DFT results

[SevenNet-0 (machine-learned potential)] hexagonal LiBaBi [P-62m]: bulk modulus B0 = 25 GPa
[rSCAN] MnFe3 [P4/mmm], -2% biaxial strain in the (110) plane: net magnetic moment μ = 2.20 Bohr magnetons per atom
[DFT-PBE] monoclinic ordered W0.25Mo0.75Se0.75Te1.25 [Pm], +3% (001) biaxial strain, out-of-plane dimension fixed: DOS within ~0.4 eV of EF = 0.356 states/eV per atom
[DFT-PBE] WMoO6 [P4mm], +2.4% biaxial strain in the (001) plane, other dimensions held: average in-plane normal stress (+ tensile, − compressive) = 10.35 GPa
[DFT-PBEsol] Si2Ge [P63/mmc], at 15 GPa: V/N = 13.9 Å^3/atom
[DFT-PBE] cubic Li3In [Fm-3m]: bulk modulus B0 = 25 GPa
[DFT-r2SCAN] monoclinic InGa3N3As [Cm]: computed band gap Eg = 0.00 eV
[DFT-r2SCAN] tetragonal Pb2HfNbO6 [P4/mmm], (100) in-plane biaxial strain of +2.25% (remark: doubtful): DOS within ~0.2 eV of EF = 0.352 states/eV per atom
[PET-OMAD-S (machine-learned potential)] monoclinic BeCd2HgS4 [Pm]: Voigt–Reuss–Hill shear modulus = 22.08 GPa, E_Hill = 59.46 GPa
[EAM (force field)] hcp Ag [P63/mmc], -1% biaxial strain in the (0001) plane: frequency of the lowest Γ-point optical mode (negative values denote imaginary frequencies) = 64.90 1/cm
[PET-OMAD-S (machine-learned potential)] orthorhombic Pb3ZrTi2O9 [Cmm2], external pressure of 2.5 GPa (remark: without LO-TO splitting): ω_max(Γ) = 750 1/cm
[DFT-PBEsol] triclinic ordered Sn0.5Ge0.5Se0.25S0.5Te0.25 [P1]: effective mass of electrons = 0.41 m₀